First-principles data

Crystal	Space group	Case	Method	Remark	Result
Ga₂NiY	Cmcm, #63	r2SCAN-relaxed structure, a < c < b	PBEsol + Boltzmann transport with a constant mean free path	the same calculation in r2SCAN missed its lab check; so anisotropic that a polycrystal's value can lie far from the mean	Hall carrier concentration nH at 295 K (from the magnitude of the mean RH) 2.54 ×10²² cm⁻³; carrier Hall mobility normalised to a mean free path of 1 nm at 295 K 1.40 cm²/Vs
CaPtSb	Pnma	r2SCAN structure, axes b < a < c	PBEsol + Boltzmann transport with a constant mean free path	the same calculation in r2SCAN missed its lab check; so anisotropic that a polycrystal's value can lie far from the mean	Hall carrier concentration nH at 295 K (from the magnitude of the mean RH) 2.97 ×10²² cm⁻³; carrier Hall mobility normalised to a mean free path of 1 nm at 295 K 1.09 cm²/Vs
YIr2Si2	P4/nmm	r2SCAN structure	HSE06 + Boltzmann transport with a constant mean free path	the same calculation in r2SCAN missed its lab check; so anisotropic that a polycrystal's value can lie far from the mean	Hall carrier concentration nH at 295 K (from the magnitude of the mean RH) 3.64 ×10²² cm⁻³; carrier Hall mobility normalised to a mean free path of 1 nm at 295 K 1.06 cm²/Vs
Sr₃Li₄Sb₄	Immm, #71	r²SCAN geometry, a < b < c setting	r2SCAN with spin–orbit coupling + Boltzmann transport with a constant mean free path	the same calculation in r2SCAN missed its lab check; without dispersion, so weakly bound layers or chains may lie too far apart; so anisotropic that a polycrystal's value can lie far from the mean	Hall carrier concentration nH at 295 K (from the magnitude of the mean RH) 0.0542 ×10²² cm⁻³; carrier Hall mobility normalised to a mean free path of 1 nm at 295 K 8.39 cm²/Vs
Au₂CaGe₂	I4/mmm, #139	crystal structure from r2SCAN	LAK + Boltzmann transport with a constant mean free path	the same calculation in r2SCAN missed its lab check	Hall carrier concentration nH at 295 K (from the magnitude of the mean RH) 8.30 ×10²² cm⁻³; carrier Hall mobility normalised to a mean free path of 1 nm at 295 K 0.519 cm²/Vs
Sn₂PdCa	Cmcm, #63	r2SCAN-relaxed structure, a < c < b	r2SCAN with spin–orbit coupling + Boltzmann transport with a constant mean free path	the same calculation in r2SCAN missed its lab check	Hall carrier concentration nH at 295 K (from the magnitude of the mean RH) 3.99 ×10²² cm⁻³; carrier Hall mobility normalised to a mean free path of 1 nm at 295 K 0.855 cm²/Vs
NiSi₂P₃	Imm2, #44	r2SCAN-relaxed structure, a < c < b	HSE06 + Boltzmann transport with a constant mean free path	the same calculation in r2SCAN missed its lab check; so anisotropic that a polycrystal's value can lie far from the mean	Hall carrier concentration nH at 295 K (from the magnitude of the mean RH) 0.161 ×10²² cm⁻³
La2Ir7	R-3m	r2SCAN structure	HSE06 + Boltzmann transport with a constant mean free path	the same calculation in r2SCAN missed its lab check	Hall carrier concentration nH at 295 K (from the magnitude of the mean RH) 3.17 ×10²² cm⁻³; carrier Hall mobility normalised to a mean free path of 1 nm at 295 K 1.19 cm²/Vs
Ni₇Lu₃B₂	P6₃/mmc, #194	crystal structure from r2SCAN	HSE06 + Boltzmann transport with a constant mean free path	the same calculation in r2SCAN missed its lab check	Hall carrier concentration nH at 295 K (from the magnitude of the mean RH) 1.74 ×10²² cm⁻³; carrier Hall mobility normalised to a mean free path of 1 nm at 295 K 1.84 cm²/Vs
HgPt₅P	P4/mmm, #123	crystal structure from r2SCAN	r2SCAN + Boltzmann transport with a constant mean free path	this method missed its lab check	Hall carrier concentration nH at 295 K (from the magnitude of the mean RH) 1.61 ×10²² cm⁻³; carrier Hall mobility normalised to a mean free path of 1 nm at 295 K 2.49 cm²/Vs
antiperovskite InSc₃C	-	crystal structure from r2SCAN	r2SCAN with spin–orbit coupling + Boltzmann transport with a constant mean free path	the same calculation in r2SCAN missed its lab check; its Fermi surface is small, so slight doping could change this greatly	Hall carrier concentration nH at 295 K (from the magnitude of the mean RH) 0.0398 ×10²² cm⁻³; carrier Hall mobility normalised to a mean free path of 1 nm at 295 K 6.55 cm²/Vs
PbTa3S6	P63/mcm	r2SCAN structure	PBEsol + Boltzmann transport with a constant mean free path	the same calculation in r2SCAN missed its lab check; so anisotropic that a polycrystal's value can lie far from the mean	Hall carrier concentration nH at 295 K (from the magnitude of the mean RH) 0.554 ×10²² cm⁻³; carrier Hall mobility normalised to a mean free path of 1 nm at 295 K 2.95 cm²/Vs
Nb₂CS MAX phase	P6₃/mmc, #194	crystal structure from r2SCAN	PBEsol + Boltzmann transport with a constant mean free path	the same calculation in r2SCAN missed its lab check; so anisotropic that a polycrystal's value can lie far from the mean	Hall carrier concentration nH at 295 K (from the magnitude of the mean RH) 19.5 ×10²² cm⁻³; carrier Hall mobility normalised to a mean free path of 1 nm at 295 K 0.279 cm²/Vs
Ga₁₀NiLa₂	I4/mmm, #139	crystal structure from r2SCAN	HSE06 + Boltzmann transport with a constant mean free path	the same calculation in r2SCAN missed its lab check; so anisotropic that a polycrystal's value can lie far from the mean	Hall carrier concentration nH at 295 K (from the magnitude of the mean RH) 0.668 ×10²² cm⁻³; carrier Hall mobility normalised to a mean free path of 1 nm at 295 K 3.34 cm²/Vs
ScZn2	P63/mmc	r2SCAN structure	r2SCAN + Boltzmann transport with a constant mean free path	this method missed its lab check; the bands' parts of the mean Hall coefficient nearly cancel, so unequal scattering could change even its sign	Hall carrier concentration nH at 295 K (from the magnitude of the mean RH) 4.04 ×10²² cm⁻³; carrier Hall mobility normalised to a mean free path of 1 nm at 295 K 1.06 cm²/Vs
Ba3Ir4Ge16	I4/mmm	r2SCAN structure	r2SCAN with spin–orbit coupling + Boltzmann transport with a constant mean free path	the same calculation in r2SCAN missed its lab check	Hall carrier concentration nH at 295 K (from the magnitude of the mean RH) 0.810 ×10²² cm⁻³; carrier Hall mobility normalised to a mean free path of 1 nm at 295 K 2.45 cm²/Vs
Al₄Zr₃C₆	R3̄m, #166	crystal structure from r2SCAN	r2SCAN with spin–orbit coupling + Boltzmann transport with a constant mean free path	the same calculation in r2SCAN missed its lab check; may not be converged; so anisotropic that a polycrystal's value can lie far from the mean	Hall carrier concentration nH at 295 K (from the magnitude of the mean RH) 0.637 ×10²² cm⁻³; carrier Hall mobility normalised to a mean free path of 1 nm at 295 K 2.59 cm²/Vs
Sn₅La₂	Cmmm, #65	r2SCAN-relaxed structure, a < c < b	HSE06 + Boltzmann transport with a constant mean free path	the same calculation in r2SCAN missed its lab check; so anisotropic that a polycrystal's value can lie far from the mean	Hall carrier concentration nH at 295 K (from the magnitude of the mean RH) 1.41 ×10²² cm⁻³; carrier Hall mobility normalised to a mean free path of 1 nm at 295 K 1.66 cm²/Vs
rock-salt SnSb	Fm-3m	r2SCAN structure	PBEsol + Boltzmann transport with a constant mean free path	the same calculation in r2SCAN missed its lab check; without dispersion, so weakly bound layers or chains may lie too far apart	Hall carrier concentration nH at 295 K (from the magnitude of the mean RH) 24.6 ×10²² cm⁻³; carrier Hall mobility normalised to a mean free path of 1 nm at 295 K 0.284 cm²/Vs
Sc9Ni5Ge8	Immm	r2SCAN structure, axes a < b < c	r2SCAN with spin–orbit coupling + Boltzmann transport with a constant mean free path	the same calculation in r2SCAN missed its lab check; may not be converged; so anisotropic that a polycrystal's value can lie far from the mean	Hall carrier concentration nH at 295 K (from the magnitude of the mean RH) 2.81 ×10²² cm⁻³; carrier Hall mobility normalised to a mean free path of 1 nm at 295 K 0.846 cm²/Vs
Pb₃Y	Pm3̄m, #221	crystal structure from r2SCAN	r2SCAN + Boltzmann transport with a constant mean free path	this method missed its lab check	Hall carrier concentration nH at 295 K (from the magnitude of the mean RH) 3.53 ×10²² cm⁻³; carrier Hall mobility normalised to a mean free path of 1 nm at 295 K 1.76 cm²/Vs
TaHgS₂	R3̄m, #166	crystal structure from r2SCAN	HSE06 + Boltzmann transport with a constant mean free path	the same calculation in r2SCAN missed its lab check; without dispersion, so weakly bound layers or chains may lie too far apart; the lattice has imaginary phonons at 295 K in one or more functionals; so anisotropic that a polycrystal's value can lie far from the mean	Hall carrier concentration nH at 295 K (from the magnitude of the mean RH) 2.68 ×10²² cm⁻³; carrier Hall mobility normalised to a mean free path of 1 nm at 295 K 1.14 cm²/Vs
Cu₂LiP₂	I4/mmm, #139	crystal structure from r2SCAN	PBEsol + Boltzmann transport with a constant mean free path	the same calculation in r2SCAN missed its lab check	Hall carrier concentration nH at 295 K (from the magnitude of the mean RH) 2.78 ×10²² cm⁻³; carrier Hall mobility normalised to a mean free path of 1 nm at 295 K 1.31 cm²/Vs
Be₅Au	F4̄3m, #216	crystal structure from r2SCAN	r2SCAN + Boltzmann transport with a constant mean free path	this method missed its lab check	Hall carrier concentration nH at 295 K (from the magnitude of the mean RH) 4.73 ×10²² cm⁻³; carrier Hall mobility normalised to a mean free path of 1 nm at 295 K 0.994 cm²/Vs